- In10GaSn (C2), +2.4% isotropic strain within the (001) plane: r2SCAN DOS near EF (about ±0.4 eV) 0.479 states/eV per atom
- Sn2Si4C3Ge3 (Cm), +1.2% isotropic strain within the (010) plane: SCAN (remark: doubtful) DOS near EF (about ±0.4 eV) 0.157 states/eV per atom